Computed values

Mo₂Pt₂Se₅Te₃ [P3m1] / DFT (LDA) / density of states N(E) averaged over approximately E_F ± 0.4 eV: 0.603 states/eV per atom